Simulation summary

When rhombohedral AlBAs₂ [R3m, No. 160] is calculated with DFT (PBEsol), the atomic volume is 18 Å3/atom.
We ran DFT-LDA on tetragonal AuInAg₂ [P4/mmm, No. 123] and found that its atomic volume is 17 Å3/atom.